Simulation summary

Q: What does DFT-PBEsol give for Ti2MoSb [P4/mmm]?
A: The energy of formation is -0.4 eV/atom.

Task: estimate the DFT-r2SCAN result for Cd2Hg4SeS5 [P1].
Answer: volume 26 Å³/atom

Q: What does DFT-HSE06 give for substitutional copper on the aluminum site (Cu_Al) in gamma-titanium aluminide (substituted fraction x = 1/16) (remark: doubtful: it includes the strain energy of another functional's geometry)?
A: The substitution energy is 1.0 eV.

Q: What does DFT-HSE06 give for a neutral germanium vacancy defect (Vac_Ge) (site 7 of 11) in ordered Ge2.75Si0.25C [Pm] (48-atom supercell, referenced to the pure elements) (remark: doubtful: it includes the strain energy of another functional's geometry)?
A: The defect formation energy is 0.5 eV.

Q: What does DFT-PBEsol give for a thin film exposing the (11-20) face of La2Rh (approximately 8 Å thick, with Ce on the outermost La sites)?
A: The work function is 3.1 eV.

Task: estimate the HISS result for CaPS3 [R-3].
Answer: calculated smallest direct gap 4.427 eV and hole mass (harmonic mean over directions) 1.439 m_e

Task: estimate the AM05 result for KTlCl4 [I41/a].
Answer: calculated band gap 2.3 eV

Q: What does HISS give for the (100) surface of Pt4In [I4/m] (9.4 Å film) (remark: doubtful: it includes the strain energy of another functional's geometry)?
A: The surface energy is 1.7 J/m2.